DFT results

formula  symmetry  system  method  remark  result
ZnSb2  P21/c  (001) surface, 12.9 Å film  hybrid DFT (HSE06)  -  electron affinity (EA) 4.0 eV
IrB  No. 63  Cu dopant on an Ir site, 1-in-16 replacement  DFT (PBEsol)  -  density of electronic states g(E) within roughly 0.4 eV on either side of the Fermi level 0.198 states/eV per atom
Hf₂RuSi₂  No. 127  neutral Si interstitial, periodic cell with 30 atoms  LAK  -  density of electronic states g(E) within roughly 0.4 eV on either side of the Fermi level 0.342 states/eV per atom
(11-20) Ti₃VC₂P₂ surface  No. 156  6.2 Å slab  DFT (PBEsol)  -  specific surface energy 2.7 J/m2
VSn₃S₆Se₂  No. 8  neutral Se antisite on the Sn site (next to 4 S and 2 Se), 24-site supercell, all Δμ = 0 relative to the elemental phases  DFT (r2SCAN)  -  ΔE_f 2.0 eV
VHfTaC3  I4mm  (100) surface, 4.7 Å film  hybrid DFT (HSE06)  doubtful: it includes the strain energy of another functional's geometry  specific surface energy 3.5 J/m2
NaH₂I  No. 11  Br dopant on an I site, 1-in-8 replacement  r²SCAN+D3(BJ)  -  theoretical largest E_g near the Fermi energy 5.202 eV; theoretical highest occupied to lowest unoccupied eigenvalue gap 5.202 eV
HfSeHBr  -  neutral Se vacancy in a sheet, periodic cell with 36 atoms  DFT (PBEsol)  doubtful  electron affinity (EA) 4.2 eV
(110) ZrTiPd surface  No. 123  9.0 Å slab  rev-vdW-DF2  -  workfunction 4.0 eV
(11-20) CsInVCl₆ surface  No. 149  6.5 Å slab  DFT (PBEsol)  not the ground state  specific surface energy 0.2 J/m2
(10-10) ordered Ta₀.₅Nb₀.₅N surface  No. 189  14.6 Å slab  DFT (r2SCAN)  -  workfunction 4.4 eV
Y₂IrNi  No. 225  Ca dopant on an Y site, 1-in-16 replacement  DFT (r2SCAN)  -  density of electronic states g(E) within roughly 0.4 eV on either side of the Fermi level 0.509 states/eV per atom